Simulation summary

According to HSE, orthorhombic ordered Mg$_{0.2}$Hg$_{0.4}$Zn$_{0.4}$Te (C222) has an energy relative to the I$\bar{4}$m2 ordering of 0.974 meV per atom.
According to PET-OMat-S (machine-learned potential), tetragonal intermetallic RuNi$_{2}$Pt$_{2}$Pd (P4mm) has an energy relative to the I$\bar{4}$m2 ordering of 7.918 meV per atom.
At the HSE level, orthorhombic ordered PbS$_{0.25}$Se$_{0.5}$Te$_{0.25}$ (Fmmm) (remark: doubtful: it includes the strain energy of another functional's geometry) shows an energy relative to the I$\bar{4}$m2 ordering of -7.198 meV per atom.
At the HSE12s level, monoclinic HfCrCN (P2$_{1}$/c) (remark: doubtful: it includes the strain energy of another functional's geometry) shows an energy relative to the I$\bar{4}$m2 ordering of 2.110 meV per atom.
At the LDA level, monoclinic RbNaCdTe$_{2}$ (rubidium sodium cadmium telluride) (P2/m) (remark: doubtful: it includes the strain energy of another functional's geometry) shows an energy relative to the I$\bar{4}$m2 ordering of -7.648 meV per atom.
At the TM level, orthorhombic ordered In$_{0.2}$Ga$_{0.4}$Al$_{0.4}$P (C222$_{1}$) (remark: doubtful: it includes the strain energy of another functional's geometry) shows an energy relative to the I$\bar{4}$m2 ordering of -4.666 meV per atom.
According to TPSS, monoclinic ordered Mg$_{0.2}$Cd$_{0.4}$Zn$_{0.4}$O (C2) (remark: doubtful: it includes the strain energy of another functional's geometry) has an energy relative to the I$\bar{4}$m2 ordering of -1.931 meV per atom.
According to HSE, orthorhombic CaAgZnSi$_{2}$ (calcium silver zinc silicide) (F222) (ordered variant in F222) (remark: doubtful: it includes the strain energy of another functional's geometry) has an energy relative to the I$\bar{4}$m2 ordering of -0.740 meV per atom.
According to HSE, monoclinic MgLaIrGe$_{2}$ (magnesium lanthanum iridium germanide) (C2) (remark: doubtful: it includes the strain energy of another functional's geometry) has an energy relative to the I$\bar{4}$m2 ordering of 5.626 meV per atom.
At the SCAN+rVV10 level, SrMgZnSi2 (P4/nmm) (remark: doubtful: it includes the strain energy of another functional's geometry) shows an energy relative to the I$\bar{4}$m2 ordering of -12.26 meV per atom.
At the r²SCAN level, monoclinic CaCoRuGe$_{2}$ (calcium cobalt ruthenium germanide) (C2) shows an energy relative to the I$\bar{4}$m2 ordering of -3.874 meV per atom.
At the optB88-vdW level, BaZnGa2Ge (F222) (F222 order) (remark: doubtful: it includes the strain energy of another functional's geometry) shows an energy relative to the I$\bar{4}$m2 ordering of -9.105 meV per atom.
According to HSE, orthorhombic LaMnRuP$_{2}$ (lanthanum manganese ruthenium phosphide) (F222) (remark: doubtful: it includes the strain energy of another functional's geometry) has an energy relative to the I$\bar{4}$m2 ordering of -20.85 meV per atom.